Computed values

monoclinic SiGe [P2_1/m, monoclinic], (001) biaxial strain, ε∥ = +2%, ε⊥ = 0
functional: GFN1-xTB (tight binding)
energy relative to the unstrained cell: 9.832 meV/atom
mean in-plane stress, positive in tension: 3.212 GPa

orthorhombic IrPtGe2 [Pmn2_1, orthorhombic], under an applied pressure of 9 GPa
functional: TPSS
density of states within about 0.2 eV of the Fermi level: 0.139 states/eV per atom